Computed values

CoAlSi [F-43m, No. 216]; r²SCAN; density 4.67 g/cm³; cohesive energy 4.65 eV/atom; states at Fermi level 0.623 per eV per atom
La2W3O12 [C2/c]; r2SCAN+U; density 6.55 g/cm³; energy above competing phases 1 meV/atom; vs lab value: density 6570 kg/m³
Sr3Ge2N2 [P21/m], (10-1) surface; r2SCAN+rVV10; surface energy 0.9 J/m²
K5MnZrNbO5F6 [P-421m], (111) surface; r2SCAN+rVV10; surface energy 0.8 J/m²